{"formula": "amorphous InGaZnO4 (cooled at 270 K/ps)", "case": "Ga atom (bonded to 4 O; 1.55 Å from the defect) at an O vacancy (charge +2; the missing O was bonded to 1 In and 2 Ga; nearest metals Ga at 1.6 Å, Ga at 2.1 Å, In at 2.3 Å, In at 3.3 Å and Zn at 3.6 Å)", "xc": "DFT (r2SCAN)", "remark": "such values missed their lab check; a learned potential made the glass; includes a lasting rearrangement of the glass", "nuclear quadrupole coupling constant C_Q of ⁷¹Ga [MHz]": -14.5, "quadrupole asymmetry parameter η": 0.50}